| Crystal | Method | Remark | Result |
|---|---|---|---|
| amorphous Ti0.5Hf0.33Al0.17O1.915 | r2SCAN+rVV10 | a learned potential made the glass; this method failed its lab check; its conductivities tend to be low | Allen–Feldman κ at 600 K 1.24 W/m-K |
| amorphous Se95Si5 | r2SCAN+rVV10 | a learned potential made the glass | mean Born effective charge of selenium -0.12 e; mean Born effective charge of silicon 2.32 e |
| amorphous B39H35N26 at 2.630 g/cm³ | r2SCAN+rVV10 | a learned potential made the glass; the glass is under strong stress | harmonic heat capacity at 100 K 0.119 J/(g K); harmonic heat capacity at 150 K 0.286 J/(g K); harmonic heat capacity at 200 K 0.487 J/(g K); harmonic heat capacity at 250 K 0.701 J/(g K); harmonic heat capacity at 300 K 0.916 J/(g K); harmonic heat capacity at 400 K 1.30 J/(g K) |
| amorphous Si0.69Al0.24Sc0.07OxNy (N/(N+O) = 0.33) | HSE06 | a learned potential made the glass | calculated band gap including tail states 4.290 eV |
| amorphous Al41Si29Ge18B12 oxide | r2SCAN+rVV10 | a learned potential made the glass | density 2.822 g cm⁻³; modulus of elasticity 74.686 GPa; ⟨CN_cation⟩ 4.027; average nearest-neighbor bond length 1.697 angstrom; energy of formation ΔE_f -2.725 eV/atom |
| amorphous Si0.94Y0.06OxNy (N/(N+O) = 0.09) | HSE06 | a learned potential made the glass | calculated band gap including tail states 5.668 eV |
| amorphous La0.45Si0.39Al0.16O1.695 | HSE06 | a learned potential made the glass | calculated band gap including tail states 5.660 eV |
| amorphous Al0.93Hf0.07O1.535 | r2SCAN with HSE06's shift | a learned potential made the glass | calculated Tauc band gap 5.892 eV; n (λ = 633 nm) 1.719 |